Computed values

Within RPBE on rescaled rev-vdW-DF2 geometries, F in place of one Ti atom in the top plane of the Si/Ti-terminated C54-TiSi2(131) surface (lattice parameters a < b < c, F moves off the lattice site on relaxation) (remark: the same calculation in rev-vdW-DF2 missed its lab check on pure metals; metastable, as the impurity lies lower away from the site; reference state: a host atom moved far off its site) is found to have a segregation energy (from the like site 4.6 Å deep, negative if this site is favored) of -3.61 eV. Cu segregant at the Σ3 (111)[11̄0] STGB in bcc Mo (energetically preferred site, 0.69 nm² of boundary area per solute atom) was studied in r²SCAN, where its shortest Cu-Mo distance from the solute equals 2.43 Å, its Bader charge of the Cu solute equals -0.67 e and its Voronoi volume of the Cu solute equals 14.6 Å³. the Σ31 (651)[-111] symmetric tilt grain boundary in rock-salt TiN was studied in r²SCAN, where its radius of the largest interstitial hole, to the nearest nucleus equals 2.08 Å. Within r²SCAN-D4//ωB97X-D3(BJ), the gas-phase dissociative electron attachment e⁻ + BCl(NMe2) → B(NMe2) + Cl⁻ (remark: not checked against measurements) is found to have a thermochemical threshold energy at 0 K of 0.57 eV. Within r²SCAN+rVV10, the band of the O-H stretch of hydrogen-bonded OH bonded to Si (one mode per cell) at the reacting site before the step O-H* + O-MoCl4* → (O)2MoCl3* + HCl (earlier: MoCl5 binds at O-H and loses Cl as HCl) on amorphous SiO2 with 4.1 OH per nm² (1.5 nm² cell) (remark: one small patch, and a learned potential made the glass) is found to have a mean length of the stretching bonds of 0.968 Å, a Cartesian force constant between the bond's two atoms (along the bond) of 47.1 eV/Å² and a hydrogen-bond length from H to O of 2.11 Å. An O atom (bonded to 2 Ga and 1 Zn; 2.90 Å from the defect) at an O vacancy (charge 0; the missing O was bonded to 1 In, 2 Ga and 1 Zn; nearest metals Ga at 1.6 Å, In at 2.1 Å, Ga at 2.2 Å, Zn at 2.5 Å and Ga at 2.9 Å) in amorphous InGaZnO4 of low density (4.75 g/cm³) was studied in HSE06 on r²SCAN geometries (remark: such values missed their lab check; a learned potential made the glass), where its quadrupole coupling C_Q of ¹⁷O equals 5.85 MHz. A C atom (in C9H24NO3Si, which has no bond to the surface; bonded to 2 H, N and C) of reacted (3-aminopropyl)triethoxysilane (turned into C9H24NO3Si (with H from the slab, with no bond to the surface)) on Ru(0001) fully covered with fcc-site H (adsorbed at an areal density of 0.63/nm²) was studied in RPBE ΔSCF on r²SCAN+rVV10 geometries (remark: not checked against measurements; other products may be lower; the hole is probably overscreened in this small cell), where its core-level C 1s binding-energy shift (relative to C bonded to 2 H, N and C in gaseous APTES, after adding the adsorbate-free surface's work function) equals 1.35 eV. Within B2GP-PLYP-D3(BJ)//ωB97X-D3(BJ), the gas-phase dissociative electron attachment e⁻ + Ge(tBu)Cl3 → GeCl3⁻ + tBu (remark: not checked against measurements) is found to have a thermochemical threshold energy at 0 K of -0.61 eV. Within RPBE//r²SCAN+rVV10, the reaction Cl(g) → Cl(surface) on silicon (100) surface, initially bare with p(2×2) buckled dimers, with 5.1 × 10¹⁴ Cl atoms/cm² adsorbed (periodic surface cell, 1.18 nm² in area) (remark: r2SCAN+rVV10 missed its lab check on metals) is found to have a mean reaction energy (from zero up to this coverage) of -3.66 eV. cubic rocksalt (B1) AlN with 33.3% chromium substitution on the cation sublattice (σ = 0, single SQS configuration, Al₃₂Cr₁₆N₄₈) was studied in GGA-PBEsol (remark: not checked against measurements; an electronic state is unsure), where its lattice constant a equals 4.076 Å. Within transition-state theory on r²SCAN+rVV10, (dimethylamino)trimethylsilane adsorbed on aminated (001) facet of monoclinic HfO₂ with bridge sites occupied by NH₂ at 3.8 groups/nm² and OH at 3.8 groups/nm² (surface cell area 1.06 nm², p = 10 Pa) (remark: not checked against measurements; the slab has a lower form) is found to have a log10 of the equilibrium fractional coverage by the intact molecule, ignoring reactions (250 °C) of -7.2. Within r²SCAN ΔSCF on r²SCAN+rVV10 geometries, a Se atom (bonded to 2 H, and to Ni of the surface) of intact adsorbed H2Se on bare (010) surface of NiSi (space group Pnma, b < a and b < c) (adsorbed at an areal density of 0.89/nm²) (remark: not checked against measurements; the thin slab distorts; the surface is metastable, as it has a lower form; at best metastable, as a reacted form is lower) is found to have a core-level Se 3d5/2 binding-energy shift (relative to Se bonded to 2 H in gaseous H2Se, after adding the adsorbate-free surface's work function) of -1.76 eV, an initial-state part of the Se 3d5/2 shift (relative to Se bonded to 2 H in gaseous H2Se, after adding the adsorbate-free surface's work function) of 1.55 eV and a final-state (screening) part of the Se 3d5/2 shift (relative to Se bonded to 2 H in gaseous H2Se, after adding the adsorbate-free surface's work function) of -3.31 eV. the aqueous equilibrium [RuO(H2O)5]²⁺ + NH3 ⇌ [RuO(NH3)(H2O)4]²⁺ + H2O was studied in PBE0-D3(BJ)/SMD//B3LYP-D4 with 12 explicit outer waters (remark: not checked against measurements, and ωB97M-V/SMD's mean absolute error on binding constants is 1.8 log units), where its log10 of the equilibrium constant at 25 °C equals 9.2. a bilayer of WSSe (S-W-Se from the bottom) on MoSSe (Se-Mo-S from the bottom) with its upper layer shifted 5/12 of the cell's long diagonal from AbA AbA stacking (sites lettered from the bottom, anions in capitals, strained to a common lattice, AbA BcB is at 1/3) was studied in r²SCAN+rVV10 (remark: not checked against measurements), where its energy relative to AbA BcB stacking equals 8.59 meV per unit cell, its interlayer spacing between the facing atomic planes equals 3.141 Å and its electrostatic potential step (vacuum above minus below) equals -32.3 mV. the gas-phase reaction MoOF4 + HOSiH2OSiH2OH → Mo(OSiH2OSiH2OH)(OH)F4 (second reactant: a molecular model of a pair of neighbouring silanols; surface modeled: silica) was studied in ωB97X-D3(BJ), where its reaction entropy at 298 K and 1 bar equals -193.5 J/(mol K) and its zero-point contribution to the reaction enthalpy equals 6.3 kJ/mol. Within r²SCAN, Ag diffusing by the vacancy mechanism in Ta₂N (P3̄1m) (substituting for Ta, as a complex with a vacant Ta site) is found to have a Bader charge of Ag (at the transition state) of -0.20 e, a magnetic moment of Ag (at the transition state) of 0.0 μB, a relaxation volume (at the transition state) of 1.3 Å³, a shortest Ag-N distance (at the transition state) of 2.35 Å and a shortest Ag-Ta distance (at the transition state) of 2.85 Å.